First-principles data

formula  symmetry  case  theory  remark  result
2H delafossite silver aluminate  -  [112̄0]–[11̄00] shear strain: +1.2%  WC  -  E_strained − E_unstrained 0.548 meV/atom; shear stress component 1.331 GPa
Hf₄TeSe₃  C2  (010)-plane biaxial strain: +1.6%, cell clamped out of plane  PBEsol  -  E_strained − E_unstrained 9.484 meV/atom; average in-plane stress (tensile positive) 4.794 GPa
Hg₃Zn₃SSe₅  P3m1  (0001)-plane biaxial strain: +3.6%, cell clamped out of plane  Stillinger-Weber (force field)  -  E_strained − E_unstrained 29.07 meV/atom; average in-plane stress (tensile positive) 4.912 GPa
Ti₅Mo₄  P3̄m1  biaxially strained by -1.2% in the (101̄0) plane  EAM (force field)  -  E_strained − E_unstrained 4.472 meV/atom; average in-plane stress (tensile positive) -3.639 GPa
GaAs₅Se₆Te₃  P3m1  biaxially strained by -3% in the (0001) plane  MACE-MPA-0+D3(BJ) (machine-learned potential)  -  E_strained − E_unstrained 11.78 meV/atom; average in-plane stress (tensile positive) -2.785 GPa
thallium nitrite (TlNO₂)  P3₁21  biaxially strained by -2.4% in the (0001) plane  MACE-MPA-0 (machine-learned potential)  -  E_strained − E_unstrained 2.177 meV/atom; average in-plane stress (tensile positive) -0.857 GPa
Cd₄HgS₄Te  Cm  biaxially strained by +1.6% in the (001) plane  r2SCAN  -  E_strained − E_unstrained 2.308 meV/atom; average in-plane stress (tensile positive) 0.914 GPa
Mn4NiAl5  P4/mmm  +1% biaxial strain in the (100) plane  PET-OMat-S (machine-learned potential)  -  E_strained − E_unstrained 2.296 meV/atom; average in-plane stress (tensile positive) 2.771 GPa
Ba₂Cu₄Sn₃Bi  P4̄m2  biaxially strained by -1% in the (100) plane  HSE06  -  E_strained − E_unstrained 1.630 meV/atom; average in-plane stress (tensile positive) -1.038 GPa
Sc₄GeSe₃  P2/c  (001)-plane biaxial strain: -3%, cell clamped out of plane  PET-MAD-S 1.6 (machine-learned potential)  -  E_strained − E_unstrained 22.17 meV/atom; average in-plane stress (tensile positive) -6.038 GPa
SnSi₇C₂Ge₆  R3m  biaxially strained by +0.8% in the (0001) plane  r2SCAN  -  E_strained − E_unstrained 1.572 meV/atom; average in-plane stress (tensile positive) 1.711 GPa
GeSb₄Se₇  P3̄m1  +1.5% axial strain in the [11̄00] direction  rev-vdW-DF2  -  E_strained − E_unstrained 1.244 meV/atom; axial stress under uniaxial loading (tensile positive) 1.034 GPa
C₄H₅BrClN₃  P1̄  (001)-plane biaxial strain: +4.5%, cell clamped out of plane  r2SCAN+rVV10  -  E_strained − E_unstrained 3.992 meV/atom; average in-plane stress (tensile positive) 0.975 GPa
Cu₄Hg₂SnGeSe₈  Amm2  [010]–[100] shear strain: +0.75%  r2SCAN  -  E_strained − E_unstrained 0.040 meV/atom; shear stress component 0.089 GPa
dibarium trisilicate (Ba₂Si₃O₈)  P2₁  biaxially strained by +1.5% in the (001) plane  PET-OMAD-S (machine-learned potential)  -  E_strained − E_unstrained 2.059 meV/atom; average in-plane stress (tensile positive) 1.361 GPa
strontium tungstate (SrWO₄)  P2/c  +3% axial strain in the [001] direction  MACE-MPA-0+D3(BJ) (machine-learned potential)  -  E_strained − E_unstrained 4.870 meV/atom; axial stress under uniaxial loading (tensile positive) 3.699 GPa
Cs2CoSeSF  Cm  +2% uniaxial strain along [11-20], other dimensions held  PET-OMat-S+D3(BJ) (machine-learned potential)  -  E_strained − E_unstrained 2.208 meV/atom; axial stress under uniaxial loading (tensile positive) 1.523 GPa
Sc₆MgZnO₂  Fm3̄m  (110)-plane biaxial strain: +1.6%, cell clamped out of plane  r2SCAN  doubtful  E_strained − E_unstrained 6.632 meV/atom
BaTiAs₂O₈  P3̄  biaxially strained by +4.5% in the (0001) plane  PBEsol  -  E_strained − E_unstrained 9.984 meV/atom; average in-plane stress (tensile positive) 2.515 GPa
PtCo3Ni  R3m  +1.5% uniaxial strain along [010], other dimensions held  EAM (force field)  -  E_strained − E_unstrained 2.218 meV/atom; axial stress under uniaxial loading (tensile positive) 3.920 GPa
Nb2CSe2  R-3m  +1% biaxial strain in the (0001) plane  r2SCAN+D3(BJ)  -  E_strained − E_unstrained 3.033 meV/atom; average in-plane stress (tensile positive) 2.887 GPa
Pb2SeS  P4/mmm  +1.5% biaxial strain in the (001) plane, other dimensions held  LDA  -  E_strained − E_unstrained 5.856 meV/atom; average in-plane stress (tensile positive) 2.315 GPa
Ga₅As₂Sb₃  I4̄m2  +1.6% axial strain in the [110] direction  MACE-MPA-0+D3(BJ) (machine-learned potential)  -  E_strained − E_unstrained 0.877 meV/atom; axial stress under uniaxial loading (tensile positive) 0.686 GPa
PtNi₄  I4/m  biaxially strained by +0.8% in the (001) plane  MEAM (force field)  -  E_strained − E_unstrained 1.177 meV/atom; average in-plane stress (tensile positive) 2.038 GPa
VCoGe₂  P4/nmm  biaxially strained by +0.5% in the (001) plane  SevenNet-l3i5 (machine-learned potential)  -  E_strained − E_unstrained 0.487 meV/atom; average in-plane stress (tensile positive) 1.096 GPa
Cu₄Cd₂SnSiS₂Se₆  Cm  +1% axial strain in the [001] direction  SevenNet-l3i5 (machine-learned potential)  -  E_strained − E_unstrained 0.372 meV/atom; axial stress under uniaxial loading (tensile positive) 0.511 GPa
ScInAlN₃  P3m1  under uniaxial strain of +2.4% in the [0001] direction, other dimensions fixed  SevenNet-l3i5 (machine-learned potential)  -  E_strained − E_unstrained 4.890 meV/atom; axial stress under uniaxial loading (tensile positive) 4.736 GPa
Hf₃CdC₂  P6₃/mmc  biaxially strained by +2.4% in the (112̄0) plane  r2SCAN  doubtful  E_strained − E_unstrained 17.10 meV/atom
antifluorite magnesium silicide  -  +1.6% axial strain in the [111] direction  optB88-vdW  -  E_strained − E_unstrained 1.777 meV/atom; axial stress under uniaxial loading (tensile positive) 1.662 GPa
Zr₂Ta₂C₃  C2/m  [001]–[010] shear strain: +4.5%  PET-OMat-S (machine-learned potential)  -  E_strained − E_unstrained 12.33 meV/atom; shear stress component 6.339 GPa
Cd₃HgS₄  R3m  (112̄0)-plane biaxial strain: +3%, cell clamped out of plane  AM05  -  E_strained − E_unstrained 19.37 meV/atom; average in-plane stress (tensile positive) 3.909 GPa
La9Co2NiBi3  P-3m1  -2.4% uniaxial strain along [1-100]  PET-MAD-S 1.6 (machine-learned potential)  -  E_strained − E_unstrained 2.748 meV/atom; axial stress under uniaxial loading (tensile positive) -1.221 GPa